First-principles data

When KHg2MnBr8 (P-1) is calculated with r²SCAN+U+rVV10, the hole effective density of states (Nv) at room temperature is 8.8e+19 per cm³, the valence-band separation Ev1 − Ev2 within the VBM spin channel is 0.22 eV and the energy spacing ΔE between the α- and β-spin valence-band tops is 0.28 eV.

We ran r²SCAN+U+rVV10 on TlCuMn₂Cl₈ (P-3, trigonal) and found that its hole effective density of states (Nv) at room temperature is 1.1e+20 per cm³, its valence-band separation Ev1 − Ev2 within the VBM spin channel is 0.07 eV and its energy spacing ΔE between the α- and β-spin valence-band tops is 0.51 eV.

When Rb2MnS3 (Cmce) is calculated with r²SCAN+rVV10, the hole effective density of states (Nv) at room temperature is 9.9e+19 per cm³, the valence-band separation Ev1 − Ev2 within the VBM spin channel is 0.00 eV and the energy spacing ΔE between the α- and β-spin valence-band tops is 0.49 eV.

When Fe₅O₈ (C2/m, monoclinic) is calculated with r²SCAN+U, the hole effective density of states (Nv) at room temperature is 1.6e+20 per cm³, the valence-band separation Ev1 − Ev2 within the VBM spin channel is 0.28 eV and the energy spacing ΔE between the α- and β-spin valence-band tops is 0.32 eV.

When BaUP2S8 (P42/mbc) is calculated with r²SCAN+rVV10, the hole effective density of states (Nv) at room temperature is 5.2e+20 per cm³, the valence-band separation Ev1 − Ev2 within the VBM spin channel is 0.00 eV and the energy spacing ΔE between the α- and β-spin valence-band tops is 0.66 eV.

When EuHBr (P4/nmm, tetragonal) is calculated with r2SCAN meta-GGA, the hole effective density of states (Nv) at room temperature is 5.4e+21 per cm³, the valence-band separation Ev1 − Ev2 within the VBM spin channel is 0.00 eV and the energy spacing ΔE between the α- and β-spin valence-band tops is 2.93 eV.

When AlCr₅Se₈ (F-43m, cubic) is calculated with r2SCAN meta-GGA, the hole effective density of states (Nv) at room temperature is 1.9e+20 per cm³, the valence-band separation Ev1 − Ev2 within the VBM spin channel is 0.00 eV and the energy spacing ΔE between the α- and β-spin valence-band tops is 1.03 eV.

We ran r²SCAN+U on In₃VO₆ (R-3, rhombohedral) and found that its hole effective density of states (Nv) at room temperature is 2e+20 per cm³, its valence-band separation Ev1 − Ev2 within the VBM spin channel is 0.08 eV and its energy spacing ΔE between the α- and β-spin valence-band tops is 2.09 eV.